Simulation summary

r²SCAN predicts that AgGa (space group R-3m) has a number of 4d electrons per silver atom in filled states of 9.8, a silver 4d band centre (filled states only, Fermi level at zero) of -5.04 eV, a number of 4s electrons per gallium atom in filled states of 1.2, a gallium 4s band centre (filled states only, Fermi level at zero) of -5.68 eV, a number of 4p electrons per gallium atom in filled states of 2.0 and a gallium 4p band centre (filled states only, Fermi level at zero) of -4.30 eV. r²SCAN gives La$_3$RuIn (space group P-1) a number of 5d electrons per lanthanum atom in filled states of 2.2, a lanthanum 5d band centre (filled states only, Fermi level at zero) of -1.70 eV, a number of 4f electrons per lanthanum atom in filled states of 0.2, a lanthanum 4f band centre (filled states only, Fermi level at zero) of -1.52 eV, a number of 4d electrons per ruthenium atom in filled states of 7.3 and a ruthenium 4d band centre (filled states only, Fermi level at zero) of -2.28 eV. r²SCAN gives Ba$_3$PbO$_4$ (space group C2/m) a number of 5p electrons per barium atom in filled states of 5.9, a centroid of the occupied Ba 5p PDOS (E$_{VBM}$ = 0) of -11.73 eV, a number of 6s electrons per lead atom in filled states of 1.7, a centroid of the occupied Pb 6s PDOS (E$_{VBM}$ = 0) of -6.58 eV, a number of 6p electrons per lead atom in filled states of 1.3 and a centroid of the occupied Pb 6p PDOS (E$_{VBM}$ = 0) of -2.57 eV. r²SCAN gives MgAl$_4$ (space group Immm) a number of 3p electrons per aluminum atom in filled states of 2.3 and an aluminum 3p band centre (filled states only, Fermi level at zero) of -4.04 eV. r²SCAN predicts that LaRuF$_6$ (space group Fm-3m) has a number of 2p electrons per fluorine atom in filled states of 5.5 and a centroid of the occupied F 2p PDOS (E$_{VBM}$ = 0) of -5.38 eV. r²SCAN+rVV10 gives C$_{18}$H$_{32}$N$_8$O$_6$PtS$_4$ (space group P-1) a number of 2p electrons per nitrogen atom in filled states of 3.5, a centroid of the occupied N 2p PDOS (E$_{VBM}$ = 0) of -5.65 eV, a number of 1s electrons per hydrogen atom in filled states of 0.6, a centroid of the occupied H 1s PDOS (E$_{VBM}$ = 0) of -5.93 eV, a number of 5d electrons per platinum atom in filled states of 8.8 and a centroid of the occupied Pt 5d PDOS (E$_{VBM}$ = 0) of -2.23 eV. r²SCAN+rVV10 predicts that Zr2BiTe (space group P21/c) has a number of 5s electrons per tellurium atom in filled states of 1.6, a tellurium 5s band centre (filled states only, Fermi level at zero) of -12.44 eV, a number of 5p electrons per tellurium atom in filled states of 4.3 and a tellurium 5p band centre (filled states only, Fermi level at zero) of -4.23 eV. r²SCAN gives YPtAl$_2$ (space group Pnma) a number of 4d electrons per yttrium atom in filled states of 2.1, an yttrium 4d band centre (filled states only, Fermi level at zero) of -2.43 eV, a number of 5d electrons per platinum atom in filled states of 9.0, a platinum 5d band centre (filled states only, Fermi level at zero) of -4.21 eV, a number of 3p electrons per aluminum atom in filled states of 2.3 and an aluminum 3p band centre (filled states only, Fermi level at zero) of -3.17 eV. r²SCAN+rVV10 predicts that C2H2Cl4 (space group P212121) has a number of 2p electrons per carbon atom in filled states of 2.9, a number of 1s electrons per hydrogen atom in filled states of 0.7, a centroid of the occupied H 1s PDOS (E$_{VBM}$ = 0) of -5.47 eV, a number of 3p electrons per chlorine atom in filled states of 5.1 and a centroid of the occupied Cl 3p PDOS (E$_{VBM}$ = 0) of -1.71 eV. r²SCAN gives LiAcW$_2$O$_8$ (space group P-1) a number of 2p electrons per oxygen atom in filled states of 4.8 and a centroid of the occupied O 2p PDOS (E$_{VBM}$ = 0) of -1.95 eV. r²SCAN+rVV10 gives C$_{19}$H$_{24}$Cl$_2$N$_2$O$_9$ (space group P1) a number of 2p electrons per carbon atom in filled states of 2.9, a centroid of the occupied C 2p PDOS (E$_{VBM}$ = 0) of -4.40 eV, a number of 1s electrons per hydrogen atom in filled states of 0.7, a centroid of the occupied H 1s PDOS (E$_{VBM}$ = 0) of -5.19 eV, a number of 2p electrons per oxygen atom in filled states of 4.7 and a centroid of the occupied O 2p PDOS (E$_{VBM}$ = 0) of -3.17 eV. r²SCAN+rVV10 gives Ac$_2$SnBr$_8$ (space group C2/m) a number of 6d electrons per actinium atom in filled states of 1.6, a number of 5f electrons per actinium atom in filled states of 0.4, a centroid of the occupied Ac 5f PDOS (E$_{VBM}$ = 0) of -2.14 eV, a number of 5s electrons per tin atom in filled states of 2.0, a centroid of the occupied Sn 5s PDOS (E$_{VBM}$ = 0) of -4.78 eV and a number of 5p electrons per tin atom in filled states of 1.4. r²SCAN predicts that In$_3$PaF$_8$ (space group Pm-3m) has a number of 5s electrons per indium atom in filled states of 1.8, a centroid of the occupied In 5s PDOS (E$_{VBM}$ = 0) of -1.03 eV, a number of 5p electrons per indium atom in filled states of 0.4, a centroid of the occupied In 5p PDOS (E$_{VBM}$ = 0) of -4.14 eV, a number of 6d electrons per protactinium atom in filled states of 1.3 and a centroid of the occupied Pa 6d PDOS (E$_{VBM}$ = 0) of -5.35 eV. r²SCAN predicts that Cm(IO$_3$)$_3$ (space group P2$_1$/c) has a per-atom curium 6d orbital population (occupied states) of 1.2, a centroid of the occupied Cm 6d PDOS (VBM set to zero) of -3.66 eV, a per-atom curium 5f orbital population (occupied states) of 7.1, a centroid of the occupied Cm 5f PDOS (VBM set to zero) of -0.46 eV, a number of 5p electrons per iodine atom in filled states of 2.2 and a centroid of the occupied I 5p PDOS (E$_{VBM}$ = 0) of -5.27 eV. r²SCAN gives TaFeRu$_2$ (space group P4/mmm) a number of 5d electrons per tantalum atom in filled states of 3.8, a tantalum 5d band centre (filled states only, Fermi level at zero) of -3.55 eV, a number of 3d electrons per iron atom in filled states of 6.4, an iron 3d band centre (filled states only, Fermi level at zero) of -4.03 eV, a number of 4d electrons per ruthenium atom in filled states of 7.4 and a ruthenium 4d band centre (filled states only, Fermi level at zero) of -3.08 eV. r²SCAN gives Ti$_8$C$_4$O$_3$N (space group R-3m) a number of 2p electrons per nitrogen atom in filled states of 4.2 and a nitrogen 2p band centre (filled states only, Fermi level at zero) of -5.01 eV. r²SCAN predicts that Pb2CmSbO6 (space group C2/c) has a number of 2p electrons per oxygen atom in filled states of 4.9 and a centroid of the occupied O 2p PDOS (E$_{VBM}$ = 0) of -2.65 eV. r²SCAN+rVV10 gives Rb$_2$P$_3$ (space group Fmmm) a number of 4p electrons per rubidium atom in filled states of 6.0, a centroid of the occupied Rb 4p PDOS (E$_{VBM}$ = 0) of -12.00 eV, a number of 3p electrons per phosphorus atom in filled states of 3.8 and a centroid of the occupied P 3p PDOS (E$_{VBM}$ = 0) of -3.45 eV. r²SCAN+U predicts that YFeGe$_2$O$_7$ (space group C2/m) has a number of 4p electrons per germanium atom in filled states of 0.9, a centroid of the occupied Ge 4p PDOS (E$_{VBM}$ = 0) of -4.11 eV, a number of 2p electrons per oxygen atom in filled states of 5.0 and a centroid of the occupied O 2p PDOS (E$_{VBM}$ = 0) of -2.42 eV. r²SCAN predicts that Sc$_4$PtGa$_3$ (space group Pmm2) has a number of 3d electrons per scandium atom in filled states of 1.8, a scandium 3d band centre (filled states only, Fermi level at zero) of -1.79 eV, a number of 5d electrons per platinum atom in filled states of 8.9, a platinum 5d band centre (filled states only, Fermi level at zero) of -3.76 eV, a number of 4s electrons per gallium atom in filled states of 1.2 and a gallium 4s band centre (filled states only, Fermi level at zero) of -6.56 eV. r²SCAN predicts that Sr$_2$YNbO$_6$ (space group C2/m) has a number of 4d electrons per yttrium atom in filled states of 1.3, a centroid of the occupied Y 4d PDOS (E$_{VBM}$ = 0) of -2.18 eV, a number of 4d electrons per niobium atom in filled states of 2.5, a centroid of the occupied Nb 4d PDOS (E$_{VBM}$ = 0) of -3.16 eV, a number of 2p electrons per oxygen atom in filled states of 5.0 and a centroid of the occupied O 2p PDOS (E$_{VBM}$ = 0) of -1.55 eV. r²SCAN predicts that Sc$_6$RuGa$_5$ (space group Cmmm) has a number of 3d electrons per scandium atom in filled states of 1.9, a scandium 3d band centre (filled states only, Fermi level at zero) of -2.13 eV, a number of 4d electrons per ruthenium atom in filled states of 7.4, a ruthenium 4d band centre (filled states only, Fermi level at zero) of -2.43 eV, a number of 4s electrons per gallium atom in filled states of 1.2 and a gallium 4s band centre (filled states only, Fermi level at zero) of -6.87 eV. r²SCAN+U+rVV10 predicts that Cr(BF$_4$)Cl (space group C2/m) has a number of 2p electrons per fluorine atom in filled states of 5.5 and a centroid of the occupied F 2p PDOS (E$_{VBM}$ = 0) of -6.06 eV. r²SCAN predicts that Sr$_3$In$_8$Al$_3$ (space group Immm) has a number of 5s electrons per indium atom in filled states of 1.2, an indium 5s band centre (filled states only, Fermi level at zero) of -5.69 eV, a number of 5p electrons per indium atom in filled states of 2.3, an indium 5p band centre (filled states only, Fermi level at zero) of -2.92 eV, a number of 3p electrons per aluminum atom in filled states of 2.1 and an aluminum 3p band centre (filled states only, Fermi level at zero) of -3.28 eV.